Computed values

Q: What does RPBE//r2SCAN+rVV10 give for the reaction GeH3* → GeH2* + H* (decomposition of an adsorbed fragment; the group's H moves to a surface Si atom that is three or more bonds from its site, and its Ge atom bonds to a surface Si atom that is two bonds from its site) at the two atoms of one dimer (Si-GeH3 and Si-H) on otherwise clean Si(001)-2×1 (2.36 nm² cell) (remark: not checked against measurements)?
A: The ΔE_rxn, product at the best site found is -0.86 eV.

Task: estimate the optB88-vdW//r2SCAN+rVV10 result for the reaction MoCl5 → MoCl4* + Cl* at a full inhibitor layer of trichloro(propyl)silane (bound by Si(nPr)Cl3 → SiC3H7* + 3 Cl*; 1.3 per nm²), less one molecule per cell, on bare W(110) (1.48 nm² cell) (remark: not checked against measurements; other bonds change too; the inhibitors move aside, over an unknown barrier).
Answer: E(adsorbed products) − E(separated reactants) -6.62 eV

Q: What does r2SCAN+rVV10//rev-vdW-DF2 give for the reaction RuOF* → RuO* + F* on Ru(0001) precovered with 13.8 Zn per nm² (1.02 nm² cell) (remark: this method puts whole depositions too far uphill; the surface itself rearranges)?
A: The Δ_rE for separately adsorbed species is -0.46 eV.

Q: What does optB88-vdW//r2SCAN+rVV10 give for the reaction [C4H9S]* + Hf(OiPr)4 → OiPr* + [C4H9S]Hf(OiPr)3* (Hf(OiPr)4 = tetraisopropoxohafnium) at a full inhibitor layer of butanethiol (bound by BuSH → C4H9S* + ½ H2; 6.1 per nm²) on pristine Cu(111) (1.48 nm² supercell) (remark: not checked against measurements; a product has no bond to the surface, and might desorb; a surface atom is drawn up, over an unknown barrier; the separated products may be too high)?
A: The overall energy change of reaction from isolated reactants to isolated products is 4.15 eV.

Task: estimate the ωB97M-V//r2SCAN+rVV10 result for the reaction N-H* + Si2Cl6 → N-SiCl3* + SiHCl3 on amorphous Si3N4, surface groups: 4.3 NH2/nm² + 4.3 NH/nm² (1.16 nm² supercell) (remark: not checked against measurements; its edge-sharing tetrahedra may be unusually reactive; one patch of a glass that a learned potential made; the slab has a lower form).
Answer: E(adsorbed products) − E(separated reactants) -1.76 eV, overall energy change of reaction from isolated reactants to isolated products -1.25 eV and gaseous product desorption energy 0.50 eV

Q: What does RPBE//rev-vdW-DF2 give for the reaction TiCl4* + SiCl3* → TiCl3* + SiCl4* on Si-terminated TiSi(210) (axes b < c < a) (remark: this method puts whole depositions too far uphill)?
A: The Δ_rE for separately adsorbed species is 0.95 eV.

Task: estimate the rev-vdW-DF2 result for the reaction HfCl4* + Si* → HfCl3* + SiCl* on Si-terminated HfSi(210) (axes b < c < a) (remark: this method puts whole depositions too far uphill).
Answer: Δ_rE for separately adsorbed species 0.54 eV

Q: What does PBE0-D3(BJ) on r2SCAN+rVV10 geometries give for the reaction Si-O + H2 → Si-H + H-O of one molecule with one Si-O bond in carbon-doped oxide (SiCOH) with one CH3 per Si (amorphous Si22C22O33H66 model) (for one representative 1.63 Å Si–O bond, attacked Si coordinated by 3 O and 1 C, leaving O by 2 Si, Si–O–Si angle 133°) (remark: the same calculation in r2SCAN+rVV10 missed its lab check on reaction energies; the glass is a bond-switching model)?
A: The ΔE_rxn (vs. free molecule + empty glass, negative = favourable) is 1.14 eV.

Q: What does rev-vdW-DF2//r2SCAN+rVV10 give for the reaction O-H* + Mo(NMe2)4 → O-Mo(NMe2)3* + HNMe2 (Mo(NMe2)4 = tetrakis(dimethylamido)molybdenum) on amorphous SiO2 with 4.1 OH/nm² (1.45 nm² supercell) (remark: not checked against measurements; a structure isn't fully relaxed; one patch of a glass that a learned potential made; the slab has a lower form)?
A: The E(adsorbed products) − E(separated reactants) is -1.51 eV and the gaseous product desorption energy is 0.45 eV.

Task: estimate the rev-vdW-DF2 result for the step in which adsorbed CHCCHCHCCH and adsorbed O react to give adsorbed CHCCHCHCC and adsorbed OH on Mo(111) (remark: not checked against measurements).
Answer: Δ_rE for separately adsorbed species 0.36 eV

Task: estimate the rev-vdW-DF2 result for the reaction HCHO* → HCO* + H* on Al-terminated Al3Ta(110) (remark: not checked against measurements).
Answer: Δ_rE for separately adsorbed species 0.86 eV

Q: What does rev-vdW-DF2 give for the reaction HiPr-amd* → iPr-amd* + H* on Co/Si-terminated CoSi2(110) (HiPr-amd: N,N'-diisopropylacetamidine, iPr-amd: N,N'-diisopropylacetamidinate) (remark: not checked against measurements)?
A: The Δ_rE for separately adsorbed species is -0.16 eV.

Task: estimate the optB88-vdW//r2SCAN+rVV10 result for the reaction O-[C5H13O2Si]* + Hf(OtBu)4 → O-Hf(OtBu)3* + [C5H13O2Si]OtBu* (Hf(OtBu)4 = tetrakis(tert-butoxo)hafnium) at a full inhibitor layer of trimethoxy(propyl)silane (bound by Si(nPr)(OMe)3 + H* → SiC5H13O2* + CH4O; 2.5 per nm²), less one molecule per cell, on amorphous HfO2 with 6.7 OH/nm² (1.19 nm² supercell) (remark: not checked against measurements; one patch of a glass that a learned potential made).
Answer: E(adsorbed products) − E(separated reactants) 0.24 eV

Q: What does r2SCAN+rVV10//rev-vdW-DF2 give for the reaction Sc(Me-amd)* + H* → Sc* + HMe-amd* on Al/Sc-terminated Al3Sc(111) (HMe-amd: N,N'-dimethylacetamidine, Me-amd: N,N'-dimethylacetamidinate) (remark: this method puts whole depositions too far uphill)?
A: The Δ_rE for separately adsorbed species is 1.69 eV.

Q: What does r2SCAN+rVV10//rev-vdW-DF2 give for the reaction CH2CCCHCH2CHC* → CCHCH2CHC* + CH2C* on Ir(111) (remark: not checked against measurements)?
A: The Δ_rE for separately adsorbed species is -1.16 eV.

Task: estimate the rev-vdW-DF2 result for the ring → chain transition of a C6 cluster adsorbed on the silicon-terminated (111) face of NiSi2 (chain-C6: a chain of bare carbon atoms, ring-C6: a ring of bare carbon atoms) (remark: not checked against measurements; the surface itself rearranges).
Answer: Δ_rE for separately adsorbed species -1.74 eV

Q: What does RPBE//rev-vdW-DF2 give for CH2N* → HCN* + H* on Al/Rh-terminated RhAl(110) (remark: not checked against measurements)?
A: The Δ_rE for separately adsorbed species is 0.28 eV.

Task: estimate the r2SCAN+rVV10 result for the reaction P-O + H2O → P-OH + H-O of one molecule with one P-O bond in Si32P4O74 supercell representing PSG with Si/P = 8 (at a single typical bond 1.54 Å long, where the attacked phosphorus has 4 P–O bonds and the leaving oxygen has 1 O–P and 1 O–Si bonds 157° apart) (remark: this method missed its lab check on reaction energies; the glass is a bond-switching model).
Answer: ΔE_rxn (vs. free molecule + empty glass, negative = favourable) 0.51 eV

Task: estimate the rev-vdW-DF2 result for the reaction SiClI* → SiCl* + I* on Si-terminated ZrSi2(021) (axes c < a < b) (remark: not checked against measurements).
Answer: Δ_rE for separately adsorbed species -1.04 eV

Q: What does r2SCAN+rVV10 give for the reaction [C4H9S]* + MoF6 → F* + [C4H9S]MoF5* at a full inhibitor layer of butanethiol (bound by BuSH → C4H9S* + ½ H2; 5.6 per nm²) on clean TiN(100) (1.78 nm² supercell) (remark: not checked against measurements; other bonds change too; the reference layer relaxed to a lower form)?
A: The overall energy change of reaction from isolated reactants to isolated products is 0.67 eV.

Q: What does rev-vdW-DF2 give for SiIOCH(CH2N(CH3)2)(CH3)* → SiOCH(CH2N(CH3)2)(CH3)* + I* on the Ni/Si-terminated NiSi(111) surface (remark: not checked against measurements)?
A: The Δ_rE for separately adsorbed species is -1.05 eV.

Task: estimate the r2SCAN+rVV10 result for the reaction MoCl5 → MoCl4* + Cl* at a full inhibitor layer of butylphosphonic acid (bound by BuPO3H2 → PC4H10O3* + H*; 3.8 per nm²), less one molecule per cell, on clean TiSi2(001) with the C54 structure (1.57 nm² supercell) (remark: not checked against measurements; other bonds change too; the slab has a lower form).
Answer: E(adsorbed products) − E(separated reactants) -3.53 eV

Task: estimate the HSE06-D3(BJ)//r2SCAN+rVV10 result for the reaction BH3(g) → BH2* + H* (dissociative adsorption; BH2 goes to the C atom and H to the Si atom) at an atom of a step's edge and the lower terrace's nearest (bare C and bare Si) on stepped 4H-SiC(0001) surface with bilayer steps, H-terminated except at the reaction site (2.62 nm² surface cell) (remark: not checked against measurements).
Answer: energy change on going from the separated reactants to the product -4.12 eV

Task: estimate the rev-vdW-DF2 result for the reaction SiH2Cl* → SiHCl* + H* on Si-terminated IrSi(011) (axes b < a < c) (remark: not checked against measurements).
Answer: Δ_rE for separately adsorbed species -0.24 eV